CuBe$_2$BS$_4$ (#31) | hybrid DFT (HSE06) | theoretical band gap 3.66 eV
Ti6CoIr (Pm-3) | DFT (r2SCAN) | theoretical band gap 0.00 eV